{"formula": "the transition state in the aqueous cleavage of the Al-P bond of AlCl2(H2O)-PH2 (a cluster model of AlP) by OH⁻", "case": "3 further explicit waters, etchant at 1 mol/L, hydrolysis; at this point: Al-P breaks and H transfer", "xc": "ωB97M-V/SMD//B3LYP-D4", "Al-P Wiberg bond order (bond to the leaving group)": 0.29, "net atomic charge of the aluminum centre from intrinsic atomic orbitals [e]": 1.15, "IAO atomic charge on the departing P atom [e]": -0.63}